{"formula": "CoGa2Ir", "sg": "P4/mmm", "xc": "DFT (PBEsol)", "C12 [GPa]": 175.6, "C13 [GPa]": 171.2, "C33 [GPa]": 302.7, "C44 [GPa]": 99.51, "maximum atom-resolved spin moment [μB]": 0.303, "Voigt-Reuss-Hill Poisson ratio ν_VRH": 0.328}
{"formula": "FePdPtV", "sg": "I-4m2", "xc": "DFT (PBEsol)", "remark": "doubtful", "C12 [GPa]": 207.3, "C13 [GPa]": 166.9, "C33 [GPa]": 304.4, "C44 [GPa]": 141.7, "maximum atom-resolved spin moment [μB]": 2.485, "Voigt-Reuss-Hill Poisson ratio ν_VRH": 0.308}